DFT-PBE gives InGaAl2Se6 [Cm] a CBM effective mass of 0.24 m_e.
GFN1-xTB (tight binding) predicts that SnSi2Ge3 [P3m1] (-0.5% (0001) biaxial strain) has a strain energy Es of 0.571 meV per atom and a mean in-plane stress (negative in compression) of -0.677 GPa.
PET-OMAD-S (machine-learned potential) gives CdHgTe2 [P3m1] a cell volume per atom of 34 A^3/atom.
DFT-PBEsol gives Mg2SiGeO6 [Cm] (shear strain of +1.12% between the [010] and [100] directions) a calculated E_gap of 3.4 eV.
DFT-PBE gives CdZn3S2Se2 [P3m1] (-3.6% biaxial (0001) strain at constant perpendicular cell length) (remark: doubtful) a low-frequency dielectric constant of 10.
PBE+U gives Sr2GdAu5S6 [C2/m] a largest local spin magnetic moment μ_spin of 6.860 μ_B.
PBE+D3(BJ) gives cadmium(II) oxide (CdO) [P42/mnm] a GH of 11.87 GPa, a VRH Young's modulus of 33.97 GPa, a total energy per atom referenced to the zinc-blende (B3) structure of 18.61 meV per atom and a Poisson's ratio νH in the Hill approximation of 0.431.
DFT-PBEsol gives a nanosheet of germanium monoselenide (GeSe) (under an in-plane biaxial strain of +1.5%) a valence band maximum below the vacuum level of 4.5 eV.
MACE-MPA-0 (machine-learned potential) gives TiReB [Fmmm] a cell volume per atom of 12 A^3/atom.
HSE06@PBE predicts that yttrium(III) chloride (YCl3) [P63/m] (pressure: 1 GPa) has a calculated E_gap of 5.5 eV.
DFT-PBEsol predicts that Nb2CPb [P63/mmc] has a cell volume per atom of 16 A^3/atom.
PET-MAD-S 1.6 (machine-learned potential) predicts that γ-cuprous bromide (-0.8% strain applied along the [110] axis) has a lowest zone-centre optic mode frequency (negative when imaginary) of 136.4 cm⁻¹.
DFT (LDA) predicts that PbSe [Fm-3m] (on the lattice of PbS) has a bulk modulus of 89 GPa. When unstrained PbSe (Fm-3m) is measured, the bulk modulus is 48.5 GPa.
DFT-r2SCAN predicts that Pb2FeNbO6 [P4/mmm] (-0.8% (001) biaxial strain) has an electronic density of states near the Fermi level (within about 0.2 eV) of 0.131 states/eV per atom, a spin polarization P close to the Fermi level of -65.72 %, a largest local spin magnetic moment μ_spin of 4.030 μ_B, a strain energy Es of 1.943 meV per atom and a mean in-plane stress (negative in compression) of -2.536 GPa. In experiments on unstrained PbFe0.5Nb0.5O3 (alloy, rhombohedral perovskite, R3), the ordered moment is 0.8 μB (polycrystal, for Fe, 77 K, neutron diffraction).
DFT-PBE predicts that HfTiW4 [F-43m] (shear strain of +1.5% between the [001] and [110] directions) has an electronic density of states near the Fermi level (within about 0.2 eV) of 0.428 states/eV per atom, a strain energy Es of 1.297 meV per atom and a shear stress component of 1.556 GPa.
PW91 predicts that NbMnCoAl [F-43m] (-0.5% (001) biaxial strain) has a cell volume per atom of 13 A^3/atom.
revPBE gives Co2FeCd [Fm-3m] an electronic density of states near the Fermi level (within about 0.2 eV) of 1.001 states/eV per atom, an average Fermi velocity of 2.699 10⁵ m/s, a spin polarization P close to the Fermi level of -61.58 % and a largest local spin magnetic moment μ_spin of 2.798 μ_B.
DFT-PBEsol gives tungsten phosphide (WP) [P-6m2] (+3% (0001) biaxial strain) (remark: without LO-TO splitting) a highest-frequency Γ mode without LO–TO splitting of 391 cm⁻¹.
DFT-PBEsol predicts that Hf3Si3N8 [R-3m] has a density of 8.152 g/cm^3, a ⟨dNN⟩ of 1.965 Å, a lattice parameter a of 5.857 Å, a c-axis length of 15.05 Å and a first-shell ⟨d⟩ at the Hf site of 2.078 Å.
DFT (LDA) gives PbSi3 [R3m] an electronic density of states near the Fermi level (within about 0.2 eV) of 0.064 states/eV per atom.
DFT-PBE predicts that B2 nickel monosilicide [Pm-3m] has an electronic density of states near the Fermi level (within about 0.2 eV) of 0.334 states/eV per atom.
SevenNet-0 (machine-learned potential) gives Pb2ZrSnO6 [I4/m] (pressure: 4 GPa) a cell volume per atom of 14 A^3/atom.
PET-OMAD-S (machine-learned potential) gives In8AsPSb6 [Imm2] (-0.75% strain applied along the [100] axis) a cell volume per atom of 32 A^3/atom.
DFT-r2SCAN gives TaNbCN [P3m1] a formation enthalpy of -0.5 eV per atom.
DFT (LDA) predicts that a nanosheet of MoReS4 (under an in-plane biaxial strain of +1%) has a workfunction of 4.7 eV.
DFT-PBEsol gives MnFe [Pm-3m] a formation enthalpy of 0.1 eV per atom.
DFT-PBE gives WVS4 [Cmmm] a DOS at EF of 0.834 states/eV per atom and a spin polarization P close to the Fermi level of 13.72 %.
revPBE predicts that Sn2SSe [P4/mmm] has a cell volume per atom of 27 A^3/atom.
DFT-PBEsol gives Fe6PdNi [P4/mmm] an electronic density of states near the Fermi level (within about 0.2 eV) of 0.942 states/eV per atom, a spin polarization P close to the Fermi level of -63.37 % and a largest local spin magnetic moment μ_spin of 2.732 μ_B.
DFT (LDA) predicts that LiPbAlBi2 [Pmmm] (+2.4% (001) biaxial strain) has a strain energy Es of 3.090 meV per atom and a mean in-plane stress (negative in compression) of 0.544 GPa.
DFT-PBE predicts that Hf2Ti3Mo3N8 [Pm] (+1.5% axial strain along [001] at fixed cross-section) has an electronic density of states near the Fermi level (within about 0.4 eV) of 0.366 states/eV per atom, a strain energy Es of 2.432 meV per atom and an axial stress under uniaxial loading (tensile positive) of 5.002 GPa.
GW (G0W0 from PBE) predicts that NbSe2Br2 [C2/m] has a calculated min. direct gap of 1.529 eV.